Computed values

* TaMo (space group Cmmm): r²SCAN+rVV10 net magnetic moment μ 0.00 μB/atom
* Zn7CdP8Se8S16 (space group C2): r²SCAN+D4 net magnetic moment μ 0.00 μB/atom
* Zr15ReO32 (space group P1): r²SCAN (remark: the magnetic order is undecided) net magnetic moment μ 0.06 μB/atom
* Zn3GaO3N (space group P3m1): r²SCAN net magnetic moment μ 0.00 μB/atom
* Bi3YS6 (space group P21/m): r²SCAN+rVV10 net magnetic moment μ 0.00 μB/atom
* TiCrBr6 (space group P-31c): r²SCAN+rVV10 net magnetic moment μ 0.00 μB/atom
* InRuO4 (space group P21/c): r²SCAN+rVV10 net magnetic moment μ 0.00 μB/atom
* AlInHgS4 (space group I-4): r²SCAN+rVV10 net magnetic moment μ 0.00 μB/atom